Computed values

Task: estimate the DFT-LDA result for w-ZnO:Ca with Ca at 8.33% of cation sites ((0001) growth plane, -3% biaxial strain, one quasi-random Zn44Ca4O48 simulation cell, free of domain walls) (remark: the same calculation in r2SCAN+rVV10 missed its lab check).
Answer: d33,f along the film normal 3.68 pm/V